- Si vacancy near the interface of HfO2/SiO2 on Si (110), 6.5 Å into the Si from interface 4, the lower (110) face of Si against SiO2, at a site bonded to 4 Si: TASK (remark: one site in one model; shallow levels aren't counted; a nearby site is lower; a lower state of another sort isn't counted) most stable defect charge state with the Fermi energy at the top of the silicon valence band 0.00 e, defect charge state with the Fermi level at the Si conduction band edge -2 e